compound & space group & functional & remark & enthalpy of mixing ΔH$_{mix}$ from the R$\bar{3}$ end members LiNbO$_3$ and NaNbO$_3$ [meV/atom] \\
\hline
NaLiNb$_2$O$_6$ & R3, No. 146 & AM05 & doubtful: it includes the strain energy of another functional's geometry & 9.159 \\